DFT results

formula, symmetry, case, theory, remark, theoretical energy gap [eV]
yttrium oxyiodide, R-3m, biaxially strained by +2.4% in the (0001) plane, LDA, -, 2.23
GeSiO4, F-43m, -, GW (G₀W₀@HSE06), -, 8.54
C10H14N4O3, P-1, pressure: 2 GPa, HSE06+D3(BJ), doubtful: the cell isn't fully relaxed, 3.32
ZrTi2Se6, C2/m, -2% biaxial strain in the (001) plane, r²SCAN+D3(BJ), -, 0.00